Simulation summary

Compound	Symmetry	Case	Functional	Remark	Result
orthorhombic CaO₂Sb₂Sc₂Sr	Pmm2	-	PBEsol0+SOC	-	calculated lowest direct bandgap 0.800 eV
Cs2PbCl2At2	I4/mmm	+1% uniaxial strain along [110]	MS2	-	calculated bandgap energy 2.40 eV
WSTe	R3m	+2% biaxial strain in the (0001) plane, other dimensions held	r2SCAN+rVV10	-	calculated bandgap energy 0.26 eV
rhombohedral Au₂In₃Sb	R3m	-	DFT-PBEsol	-	C33 97.82 GPa; C44 15.84 GPa; polarization-averaged intraband plasma energy 5.780 eV; Drude plasma frequency for light polarized in the basal plane 5.744 eV; c-axis Drude plasma frequency 5.851 eV; ρ × λ (directional average) 14.19 10⁻¹⁶ Ω m²
tetragonal AgIn₂Pt	P4/mmm	-	DFT-PBEsol	-	compression modulus 108 GPa
TiNb2Mn	Immm	-	DFT-r2SCAN	without LO-TO splitting	highest-frequency Γ mode without LO–TO splitting 270 cm⁻¹
tetragonal HMgNa₂Sb	P4/mmm	-	rev-vdW-DF2	-	average DOS within approximately ±0.2 eV of the Fermi level 0.154 states/eV per atom
monoclinic Cd₂HgSeTe₂	Cm	+2.25% shear, axes [001] and [010]	DFT-r2SCAN	without LO-TO splitting	highest-frequency Γ mode without LO–TO splitting 173 cm⁻¹
trigonal Hg₂SnTe₄Zn	P3m1	-	DFT-HSE06	-	ΔH_f -0.26 eV atom⁻¹
Rh2LiSi2	P4/mbm	on the lattice of Rh2PdSi2	DFT-r2SCAN	-	⟨d_NN⟩ 2.487 Å; ⟨d⟩ from the Li site to its 14 NNs 2.860 Å
orthorhombic Al₃N₄Y	Pmm2	-	DFT-r2SCAN	-	static ε_r 10.4
rhombohedral BiP₃	R3	-	DFT-r2SCAN	without LO-TO splitting	highest-frequency Γ mode without LO–TO splitting 408 cm⁻¹
rhombohedral As₂Ba₄BrH	R3̄m	-	DFT-r2SCAN	-	effective mass of electrons 0.63 m0
orthorhombic Hg₄PbSe₅	Imm2	-	r2SCAN+rVV10	doubtful: it includes the strain energy of another functional's geometry	ΔH_f -0.24 eV atom⁻¹
trigonal IKO₆Pt	P312	-	DFT-HSE06	-	calculated lowest direct bandgap 3.896 eV
orthorhombic S₈TaV₂W	Pmm2	(010)-plane biaxial strain: +0.8%	HSE06+D3(BJ)	-	total magnetic moment per atom 0.23 Bohr magnetons per atom